Crystal & Space group & System & Method & Remark & Defect formation energy [eV] \\
\hline
B6PAs3Sb2 & P3m1 & neutral As vacancy (site 3 of 3), 48-atom cell, from the pure elements & LDA & doubtful: it includes the strain energy of another functional's geometry & 5.40 \\
hexagonal Ga$_{2}$Hf$_{6}$Pd & P-62m & neutral Ar at an interstitial site, 27-atom cell, chemical potentials of the pure elements & r²SCAN & - & 6.67 \\
trigonal FeMnSi & P3m1 & neutral Fe vacancy (next to 2 Mn and 6 Si), 36-atom cell, chemical potentials of the pure elements & r²SCAN & not the ground state; doubtful & 1.45 \\
rhombohedral In$_{6}$O$_{12}$Re & R-3 & neutral O vacancy (4-fold site), 38-atom cell, chemical potentials of the pure elements & r2SCAN+rVV10 & doubtful: it includes the strain energy of another functional's geometry & 3.75 \\